Computed values

HISS + one-dimensional multiphonon theory with HSE06 coupling run on monoclinic HfO2, Al_{Hf}-Al_{Hf} pair, μ_tot(q = +1) = 1 μB, μ_tot(q = 0) = 0 μB (remark: the same atoms are lower as another defect; the host also self-traps holes; near or past the s-wave limit, so it only shows fast capture; such values missed their lab check badly, and real capture can be far faster) finished: direct multiphonon capture cross-section at 300 K (hole capture at charge 0) = 1.5e-14 cm²
r2SCAN run on RuSi in Pm-3m, cubic, aluminum impurity atoms dissolved, rich limits from the elemental reference phases or the onset of spontaneous vacancy formation, neglecting secondary compound phases (remark: this method missed its lab check; may not be converged with the cell's size; this route is in doubt) finished: equilibrium activation energy of diffusion by Ru vacancies, from its most stable site (Ru-rich) = 7.88 eV, equilibrium activation energy of diffusion by Ru vacancies, from its most stable site (Si-rich) = 7.07 eV
RPBE//rev-vdW-DF2 run on Nb(CH3)3Cl2 adsorbed on Si-terminated NbSi2(10-12) precovered with 7.8 Cl per nm², supercell area of 1.53 nm² (remark: the same calculation in rev-vdW-DF2 missed its lab check on clean surfaces; the surface itself rearranges; an adsorbed state may be short-lived; the layer has a lower arrangement that the search missed; it binds differently on the clean surface) finished: change in adsorption energy from the clean surface (positive if weaker) = -0.11 eV
HISS run on bixbyite In2O3 in Ia-3, cubic, Re_{In} defect, 6-fold O-coordinated In site, mean distance 2.19 Å, total magnetic moment 1 μB for q = +3 and 2 μB for q = +2 (remark: the host also self-traps holes; such values missed their lab check) finished: vertical emission energy if radiative (hole capture at charge +2) = 0.75 eV, vertical photoionization energy (hole release from charge +3) = 3.02 eV
r2SCAN run on a-InGaZnO (In:Ga:Zn = 2:3:1), O atom (bonded to 2 In, 1 Ga and 1 Zn; 3.79 Å from the defect) at interstitial H (charge -1; as H on metal; nearest metals Ga at 1.9 Å, In at 1.9 Å, Ga at 3.0 Å, Ga at 3.2 Å and Ga at 3.3 Å) (remark: such values missed their lab check; a learned potential made the glass; usually not the lowest form at this charge) finished: quadrupole coupling C_Q of ¹⁷O = 1.57 MHz, field-gradient asymmetry η = 0.43
r2SCAN on r2SCAN+rVV10 geometries run on amorphous Ta2O5 with 4.7 OH groups/nm², surface O atom (bonded to Ta, and to Ta of the adsorbate; 0.1 Å below the adsorbate-free surface's top heavy atom; one of 2 alike) beside the adsorbed product of the step O-H* + O-TaCl4* → (O)2TaCl3* + HCl (earlier: TaCl5 binds at O-H and loses Cl as HCl), surface coverage 0.79 nm⁻² (remark: one small patch, and a learned potential made the glass; the surface is metastable, as it has a lower form; the product may have lower forms) finished: Bader charge of O (ground state) = -1.10 e, Bader charge of O (with the core hole, counting its charge) = -0.69 e
harmonic transition-state theory on rev-vdW-DF2 run on surface reaction CHC(O)CHCC_ads → CHCCHCC_ads + O_ads on RuAl(110), Al/Ru termination (remark: this method missed its lab check on barriers) finished: log10 of the forward rate constant in s⁻¹ (200 °C) = 6.5, log10 of the forward rate constant in s⁻¹ (300 °C) = 7.8, log10 of the forward rate constant in s⁻¹ (400 °C) = 8.6, log10 of the backward rate constant in s⁻¹ (300 °C, per site at unit coverages) = -1.1
rev-vdW-DF2 run on hydroxylated α-cristobalite SiO2(101) (single silanols, 4.9 OH/nm²), band of the antisymmetric deformation of CH3 bonded to Hf (2 modes per cell) at the reacting site after the step O-H* + HfCp2Me2 → O-Hf(C5H5)2Me* + CH4, 1.6 nm² surface cell (remark: such values missed their lab check in r2SCAN+rVV10; the product may have lower forms) finished: harmonic wavenumber (intensity-weighted mean) = 1406 cm-1
PBEsol ΔSCF on HSE06 geometries run on bilayer of a-Al2O3 on top of a-InGa3Zn2O8, O atom (bonded to 4 Al at 1.94 to 2.17 Å; 2.7 Å from the defect's centre; 2.0 Å into the amorphous Al2O3 from the interface) at an O vacancy (charge +2; 1.9 Å into the amorphous Al2O3 from the interface) in a stack (remark: atoms' shifts narrowly missed their lab check; one small model of the interface) finished: core-level O 1s binding-energy shift (relative to the mean line inside the amorphous Al2O3 without the defect) = 0.90 eV, initial-state part of the O 1s shift (relative to the mean line inside the amorphous Al2O3 without the defect) = 1.38 eV, final-state (screening) part of the O 1s shift (relative to the mean line inside the amorphous Al2O3 without the defect) = -0.48 eV
PBEsol run on hydroxylated α-Al2O3(0001) (15.3 bridging OH/nm²), band of the O-H stretch of hydrogen-bonded OH bonded to two Al (the highest in wavenumber of 4 such; one mode per cell) at the reacting site after the step O-H* + (O)2HfCl2* → (O)3HfCl* + HCl (earlier: HfCl4 binds at O-H and loses Cl as HCl, then the grafted group loses Cl as HCl to another O-H), 1.4 nm² surface cell (remark: not checked against measurements; the product may have lower forms; rough, from few k-points) finished: infrared intensity (per cell, summed over both in-plane directions) = 480 km/mol
r2SCAN+rVV10//rev-vdW-DF2 run on HCOOH on Mo(321) with 3.0 preadsorbed (CH3)3CN per nm², supercell area of 1.67 nm² (remark: the same calculation in rev-vdW-DF2 missed its lab check on clean surfaces; the layer rearranges into a lower form than its reference; the search may have missed a lower arrangement of the layer) finished: adsorption energy (negative if bound) = -1.69 eV
HSE06 (partly with r2SCAN force constants) + T-matrix and Boltzmann transport run on wurtzite ZnO, Cr_{Zn} defect, defect conc. 1E20/cm3, q = +2, 2 unpaired e⁻, excl. free-carrier scattering (remark: the same calculation in r2SCAN missed its lab check on dopants that give free carriers; the defect's scattering is probably a little low; leaves out scattering by the defect's spin or reorientation) finished: lattice thermal conductivity at 300 K (perpendicular to c) = 40.6 W/(m K), lattice thermal conductivity at 300 K (along c) = 40.6 W/(m K)